Relaxed structures from a DFT study of the solute Co on the (111) surface of Ir (Fm-3m); unreconstructed, with the B step (close-packed, with a triangular microfacet), on the vicinal (332) surface with terraces 12.5 Å wide, one Co per 8.1 Å of step

They can include metastable forms, forms that only their symmetry keeps from distorting, and reference structures, such as a clean host or a free molecule. Many lattices were held, and may come from another functional.

A slab (1 Co and 80 Ir atoms, net moment 1.5 μB), relaxed in PBEsol with the first 39 atoms held:
81
Lattice="8.1361 0 0 0 12.7206 0 0 0 24.6" pbc="T T F"
Ir 1.356 8.095 5.485
Ir 4.068 8.095 5.485
Ir 6.78 8.095 5.485
Ir 0 10.408 5.894
Ir 2.712 10.408 5.894
Ir 5.424 10.408 5.894
Ir 1.356 0 6.303
Ir 4.068 0 6.303
Ir 6.78 0 6.303
Ir 0 2.313 6.711
Ir 2.712 2.313 6.711
Ir 5.424 2.313 6.711
Ir 1.356 4.626 7.12
Ir 4.068 4.626 7.12
Ir 6.78 4.626 7.12
Ir 0 6.939 7.529
Ir 2.712 6.939 7.529
Ir 5.424 6.939 7.529
Ir 1.356 9.251 7.938
Ir 4.068 9.251 7.938
Ir 6.78 9.251 7.938
Ir 0 11.564 8.347
Ir 2.712 11.564 8.347
Ir 5.424 11.564 8.347
Ir 1.356 1.156 8.756
Ir 4.068 1.156 8.756
Ir 6.78 1.156 8.756
Ir 0 3.469 9.165
Ir 2.712 3.469 9.165
Ir 5.424 3.469 9.165
Ir 1.356 5.782 9.573
Ir 4.068 5.782 9.573
Ir 6.78 5.782 9.573
Ir 0 8.095 9.982
Ir 2.712 8.095 9.982
Ir 5.424 8.095 9.982
Ir 1.356 10.408 10.391
Ir 4.068 10.408 10.391
Ir 6.78 10.408 10.391
Ir 0 12.715 10.779
Ir 2.715 12.717 10.776
Ir 5.421 12.717 10.776
Ir 1.356 2.313 11.199
Ir 4.068 2.314 11.206
Ir 6.78 2.313 11.199
Ir 0 4.614 11.627
Ir 2.712 4.612 11.622
Ir 5.424 4.612 11.622
Ir 1.355 6.905 12.027
Ir 4.068 6.905 12.028
Ir 6.781 6.905 12.027
Ir 0 9.25 12.424
Ir 2.71 9.239 12.419
Ir 5.426 9.239 12.419
Ir 1.339 11.54 12.838
Ir 6.797 11.54 12.838
Ir 4.068 11.559 12.819
Ir 0 1.119 13.207
Ir 2.713 1.12 13.206
Ir 5.423 1.12 13.206
Ir 1.357 3.445 13.621
Ir 6.779 3.445 13.621
Ir 4.068 3.458 13.623
Ir 0 5.838 14.155
Ir 2.707 5.835 14.151
Ir 5.429 5.835 14.151
Ir 1.347 8.142 14.418
Ir 4.068 8.122 14.429
Ir 6.789 8.142 14.418
Co 0 10.404 14.749
Ir 2.715 10.403 14.81
Ir 5.421 10.403 14.81
Ir 1.346 12.702 15.212
Ir 4.068 12.712 15.222
Ir 6.79 12.702 15.212
Ir 0 2.262 15.621
Ir 2.703 2.259 15.619
Ir 5.433 2.259 15.619
Ir 1.357 4.49 15.977
Ir 4.068 4.481 15.982
Ir 6.779 4.49 15.977

A slab (1 Co and 80 Ir atoms, net moment 1.5 μB), relaxed in PBEsol with the first 39 atoms held:
81
Lattice="8.1361 0 0 0 12.7206 0 0 0 24.6" pbc="T T F"
Ir 1.356 8.095 5.485
Ir 4.068 8.095 5.485
Ir 6.78 8.095 5.485
Ir 0 10.408 5.894
Ir 2.712 10.408 5.894
Ir 5.424 10.408 5.894
Ir 1.356 0 6.303
Ir 4.068 0 6.303
Ir 6.78 0 6.303
Ir 0 2.313 6.711
Ir 2.712 2.313 6.711
Ir 5.424 2.313 6.711
Ir 1.356 4.626 7.12
Ir 4.068 4.626 7.12
Ir 6.78 4.626 7.12
Ir 0 6.939 7.529
Ir 2.712 6.939 7.529
Ir 5.424 6.939 7.529
Ir 1.356 9.251 7.938
Ir 4.068 9.251 7.938
Ir 6.78 9.251 7.938
Ir 0 11.564 8.347
Ir 2.712 11.564 8.347
Ir 5.424 11.564 8.347
Ir 1.356 1.156 8.756
Ir 4.068 1.156 8.756
Ir 6.78 1.156 8.756
Ir 0 3.469 9.165
Ir 2.712 3.469 9.165
Ir 5.424 3.469 9.165
Ir 1.356 5.782 9.573
Ir 4.068 5.782 9.573
Ir 6.78 5.782 9.573
Ir 0 8.095 9.982
Ir 2.712 8.095 9.982
Ir 5.424 8.095 9.982
Ir 1.356 10.408 10.391
Ir 4.068 10.408 10.391
Ir 6.78 10.408 10.391
Ir 0 12.716 10.778
Ir 2.713 12.715 10.779
Ir 5.423 12.715 10.779
Ir 1.355 2.314 11.196
Ir 4.068 2.318 11.201
Ir 6.781 2.314 11.196
Ir 0 4.618 11.633
Ir 2.71 4.617 11.625
Ir 5.426 4.617 11.625
Ir 1.348 6.893 12.039
Ir 4.068 6.907 12.021
Ir 6.788 6.893 12.039
Ir 0 9.226 12.419
Ir 2.713 9.232 12.417
Ir 5.423 9.232 12.417
Ir 1.356 11.552 12.826
Ir 4.068 11.557 12.829
Ir 6.78 11.552 12.826
Ir 0 1.122 13.202
Ir 2.711 1.129 13.207
Ir 5.425 1.129 13.207
Ir 4.068 3.445 13.626
Ir 1.349 3.457 13.612
Ir 6.787 3.457 13.612
Co 0 5.819 14.081
Ir 2.709 5.829 14.138
Ir 5.427 5.829 14.138
Ir 1.341 8.103 14.419
Ir 4.068 8.116 14.421
Ir 6.796 8.103 14.419
Ir 0 10.396 14.822
Ir 2.705 10.395 14.821
Ir 5.431 10.395 14.821
Ir 1.358 0 15.224
Ir 6.778 0 15.224
Ir 4.068 12.712 15.222
Ir 0 2.275 15.604
Ir 2.704 2.288 15.621
Ir 5.433 2.288 15.621
Ir 1.316 4.531 15.928
Ir 6.82 4.531 15.928
Ir 4.068 4.511 15.974

A slab (1 Co and 80 Ir atoms, net moment 1.9 μB), relaxed in PBEsol with the first 39 atoms held:
81
Lattice="8.1361 0 0 0 12.7206 0 0 0 24.6" pbc="T T F"
Ir 1.356 8.095 5.485
Ir 4.068 8.095 5.485
Ir 6.78 8.095 5.485
Ir 0 10.408 5.894
Ir 2.712 10.408 5.894
Ir 5.424 10.408 5.894
Ir 1.356 0 6.303
Ir 4.068 0 6.303
Ir 6.78 0 6.303
Ir 0 2.313 6.711
Ir 2.712 2.313 6.711
Ir 5.424 2.313 6.711
Ir 1.356 4.626 7.12
Ir 4.068 4.626 7.12
Ir 6.78 4.626 7.12
Ir 0 6.939 7.529
Ir 2.712 6.939 7.529
Ir 5.424 6.939 7.529
Ir 1.356 9.251 7.938
Ir 4.068 9.251 7.938
Ir 6.78 9.251 7.938
Ir 0 11.564 8.347
Ir 2.712 11.564 8.347
Ir 5.424 11.564 8.347
Ir 1.356 1.156 8.756
Ir 4.068 1.156 8.756
Ir 6.78 1.156 8.756
Ir 0 3.469 9.165
Ir 2.712 3.469 9.165
Ir 5.424 3.469 9.165
Ir 1.356 5.782 9.573
Ir 4.068 5.782 9.573
Ir 6.78 5.782 9.573
Ir 0 8.095 9.982
Ir 2.712 8.095 9.982
Ir 5.424 8.095 9.982
Ir 1.356 10.408 10.391
Ir 4.068 10.408 10.391
Ir 6.78 10.408 10.391
Ir -0.001 12.714 10.78
Ir 2.713 12.714 10.78
Ir 5.424 12.715 10.777
Ir 1.356 2.308 11.187
Ir 4.067 2.314 11.2
Ir 6.781 2.314 11.2
Ir -0.001 4.61 11.622
Ir 2.713 4.61 11.622
Ir 5.424 4.616 11.623
Ir 1.356 6.901 12.031
Ir 4.068 6.905 12.029
Ir 6.78 6.905 12.029
Ir 0 9.234 12.419
Ir 2.712 9.234 12.419
Ir 5.424 9.233 12.421
Ir 1.356 11.557 12.831
Ir 4.067 11.551 12.824
Ir 6.781 11.551 12.824
Ir 0.002 1.128 13.208
Ir 2.71 1.128 13.208
Ir 5.424 1.12 13.205
Ir 4.064 3.447 13.62
Ir 6.784 3.447 13.62
Ir 1.356 3.459 13.631
Ir 5.424 5.839 14.149
Ir 0.012 5.806 14.151
Ir 2.7 5.806 14.151
Ir 1.356 8.109 14.425
Ir 4.065 8.121 14.428
Ir 6.783 8.121 14.428
Ir 0.002 10.402 14.823
Ir 2.71 10.402 14.823
Ir 5.424 10.414 14.825
Ir 1.356 0.007 15.228
Ir 4.068 12.718 15.224
Ir 6.78 12.718 15.224
Ir 0.013 2.294 15.613
Ir 2.699 2.294 15.613
Ir 5.424 2.261 15.621
Co 1.356 4.474 15.896
Ir 4.082 4.486 15.968
Ir 6.766 4.486 15.968

A slab (1 Co and 81 Ir atoms, net moment 2.3 μB), relaxed in PBEsol with the first 39 atoms held:
82
Lattice="8.1361 0 0 0 12.7206 0 0 0 24.6" pbc="T T F"
Ir 1.356 8.095 5.485
Ir 4.068 8.095 5.485
Ir 6.78 8.095 5.485
Ir 0 10.408 5.894
Ir 2.712 10.408 5.894
Ir 5.424 10.408 5.894
Ir 1.356 0 6.303
Ir 4.068 0 6.303
Ir 6.78 0 6.303
Ir 0 2.313 6.711
Ir 2.712 2.313 6.711
Ir 5.424 2.313 6.711
Ir 1.356 4.626 7.12
Ir 4.068 4.626 7.12
Ir 6.78 4.626 7.12
Ir 0 6.939 7.529
Ir 2.712 6.939 7.529
Ir 5.424 6.939 7.529
Ir 1.356 9.251 7.938
Ir 4.068 9.251 7.938
Ir 6.78 9.251 7.938
Ir 0 11.564 8.347
Ir 2.712 11.564 8.347
Ir 5.424 11.564 8.347
Ir 1.356 1.156 8.756
Ir 4.068 1.156 8.756
Ir 6.78 1.156 8.756
Ir 0 3.469 9.165
Ir 2.712 3.469 9.165
Ir 5.424 3.469 9.165
Ir 1.356 5.782 9.573
Ir 4.068 5.782 9.573
Ir 6.78 5.782 9.573
Ir 0 8.095 9.982
Ir 2.712 8.095 9.982
Ir 5.424 8.095 9.982
Ir 1.356 10.408 10.391
Ir 4.068 10.408 10.391
Ir 6.78 10.408 10.391
Ir 2.712 12.711 10.781
Ir 5.426 12.711 10.783
Ir 8.135 12.711 10.783
Ir 1.356 2.308 11.193
Ir 4.068 2.308 11.193
Ir 6.78 2.311 11.2
Ir 2.712 4.605 11.613
Ir 5.427 4.611 11.623
Ir 8.133 4.611 11.623
Ir 1.353 6.911 12.022
Ir 4.071 6.911 12.022
Ir 6.78 6.909 12.02
Ir 0.005 9.23 12.422
Ir 2.712 9.23 12.436
Ir 5.419 9.23 12.422
Ir 6.78 11.542 12.833
Ir 1.358 11.55 12.833
Ir 4.066 11.55 12.833
Ir -0.001 1.126 13.217
Ir 2.712 1.126 13.216
Ir 5.425 1.126 13.217
Ir 1.352 3.439 13.616
Ir 4.072 3.439 13.616
Ir 6.78 3.441 13.623
Ir 2.712 5.776 14.038
Ir 5.444 5.824 14.125
Ir 8.116 5.824 14.125
Ir 6.78 8.119 14.424
Ir 1.363 8.103 14.491
Ir 4.061 8.103 14.491
Ir 0.004 10.401 14.826
Ir 2.712 10.415 14.84
Ir 5.421 10.401 14.826
Ir 1.355 0.011 15.234
Ir 4.069 0.011 15.234
Ir 6.78 12.702 15.231
Ir -0.001 2.29 15.626
Ir 2.712 2.307 15.627
Ir 5.425 2.29 15.626
Ir 6.78 4.511 15.977
Ir 1.364 4.573 15.985
Ir 4.06 4.573 15.985
Co 2.712 6.747 16.241

A slab (1 Co and 81 Ir atoms, net moment 2.4 μB), relaxed in PBEsol with the first 39 atoms held:
82
Lattice="8.1361 0 0 0 12.7206 0 0 0 24.6" pbc="T T F"
Ir 1.356 8.095 5.485
Ir 4.068 8.095 5.485
Ir 6.78 8.095 5.485
Ir 0 10.408 5.894
Ir 2.712 10.408 5.894
Ir 5.424 10.408 5.894
Ir 1.356 0 6.303
Ir 4.068 0 6.303
Ir 6.78 0 6.303
Ir 0 2.313 6.711
Ir 2.712 2.313 6.711
Ir 5.424 2.313 6.711
Ir 1.356 4.626 7.12
Ir 4.068 4.626 7.12
Ir 6.78 4.626 7.12
Ir 0 6.939 7.529
Ir 2.712 6.939 7.529
Ir 5.424 6.939 7.529
Ir 1.356 9.251 7.938
Ir 4.068 9.251 7.938
Ir 6.78 9.251 7.938
Ir 0 11.564 8.347
Ir 2.712 11.564 8.347
Ir 5.424 11.564 8.347
Ir 1.356 1.156 8.756
Ir 4.068 1.156 8.756
Ir 6.78 1.156 8.756
Ir 0 3.469 9.165
Ir 2.712 3.469 9.165
Ir 5.424 3.469 9.165
Ir 1.356 5.782 9.573
Ir 4.068 5.782 9.573
Ir 6.78 5.782 9.573
Ir 0 8.095 9.982
Ir 2.712 8.095 9.982
Ir 5.424 8.095 9.982
Ir 1.356 10.408 10.391
Ir 4.068 10.408 10.391
Ir 6.78 10.408 10.391
Ir 5.424 0.003 10.77
Ir 2.715 12.715 10.784
Ir 8.133 12.715 10.784
Ir 1.356 2.313 11.198
Ir 4.073 2.318 11.2
Ir 6.775 2.318 11.2
Ir 0.001 4.61 11.622
Ir 2.711 4.61 11.622
Ir 5.424 4.61 11.623
Ir 1.356 6.909 12.031
Ir 4.069 6.902 12.026
Ir 6.779 6.902 12.026
Ir 0.005 9.241 12.421
Ir 2.708 9.241 12.421
Ir 5.424 9.235 12.414
Ir 1.356 11.548 12.849
Ir 4.063 11.552 12.827
Ir 6.785 11.552 12.827
Ir 0.006 1.119 13.21
Ir 2.706 1.119 13.21
Ir 5.424 1.116 13.212
Ir 1.356 3.445 13.619
Ir 4.067 3.445 13.622
Ir 6.781 3.445 13.622
Ir 2.716 5.818 14.142
Ir 5.424 5.824 14.141
Ir 8.132 5.818 14.142
Ir 1.356 8.106 14.426
Ir 4.065 8.099 14.421
Ir 6.783 8.099 14.421
Ir 5.424 10.402 14.826
Ir 2.798 10.354 14.856
Ir 8.05 10.354 14.856
Ir 4.075 0.005 15.23
Ir 6.773 0.005 15.23
Ir 1.356 0.073 15.285
Ir 2.723 2.284 15.627
Ir 5.424 2.284 15.626
Ir 8.126 2.284 15.627
Ir 1.356 4.506 15.978
Ir 4.066 4.504 15.985
Ir 6.782 4.504 15.985
Co 1.356 10.866 16.642

A slab (1 Co and 81 Ir atoms, net moment 2.3 μB), relaxed in PBEsol with the first 39 atoms held:
82
Lattice="8.1361 0 0 0 12.7206 0 0 0 24.6" pbc="T T F"
Ir 1.356 8.095 5.485
Ir 4.068 8.095 5.485
Ir 6.78 8.095 5.485
Ir 0 10.408 5.894
Ir 2.712 10.408 5.894
Ir 5.424 10.408 5.894
Ir 1.356 0 6.303
Ir 4.068 0 6.303
Ir 6.78 0 6.303
Ir 0 2.313 6.711
Ir 2.712 2.313 6.711
Ir 5.424 2.313 6.711
Ir 1.356 4.626 7.12
Ir 4.068 4.626 7.12
Ir 6.78 4.626 7.12
Ir 0 6.939 7.529
Ir 2.712 6.939 7.529
Ir 5.424 6.939 7.529
Ir 1.356 9.251 7.938
Ir 4.068 9.251 7.938
Ir 6.78 9.251 7.938
Ir 0 11.564 8.347
Ir 2.712 11.564 8.347
Ir 5.424 11.564 8.347
Ir 1.356 1.156 8.756
Ir 4.068 1.156 8.756
Ir 6.78 1.156 8.756
Ir 0 3.469 9.165
Ir 2.712 3.469 9.165
Ir 5.424 3.469 9.165
Ir 1.356 5.782 9.573
Ir 4.068 5.782 9.573
Ir 6.78 5.782 9.573
Ir 0 8.095 9.982
Ir 2.712 8.095 9.982
Ir 5.424 8.095 9.982
Ir 1.356 10.408 10.391
Ir 4.068 10.408 10.391
Ir 6.78 10.408 10.391
Ir 0 12.714 10.784
Ir 2.715 12.718 10.782
Ir 5.422 12.718 10.782
Ir 1.359 2.313 11.203
Ir 4.068 2.333 11.181
Ir 6.777 2.313 11.203
Ir 0 4.61 11.621
Ir 2.711 4.612 11.626
Ir 5.425 4.612 11.626
Ir 1.356 6.903 12.026
Ir 4.068 6.902 12.024
Ir 6.78 6.903 12.026
Ir 0 9.239 12.419
Ir 2.711 9.239 12.42
Ir 5.425 9.239 12.42
Ir 4.068 11.549 12.832
Ir 1.348 11.555 12.837
Ir 6.788 11.555 12.837
Ir 0 1.112 13.219
Ir 2.711 1.121 13.206
Ir 5.426 1.121 13.206
Ir 1.353 3.441 13.623
Ir 4.068 3.443 13.616
Ir 6.783 3.441 13.623
Ir 0 5.818 14.137
Ir 2.715 5.827 14.147
Ir 5.421 5.827 14.147
Ir 1.357 8.111 14.419
Ir 4.068 8.109 14.422
Ir 6.779 8.111 14.419
Ir 2.719 10.391 14.827
Ir 5.417 10.391 14.827
Ir 0 10.324 14.871
Ir 4.068 0.004 15.222
Ir 1.423 0.019 15.292
Ir 6.713 0.019 15.292
Ir 0 2.284 15.63
Ir 2.715 2.284 15.618
Ir 5.421 2.284 15.618
Ir 1.356 4.504 15.979
Ir 4.068 4.505 15.984
Ir 6.78 4.504 15.979
Co 0 11.651 16.826
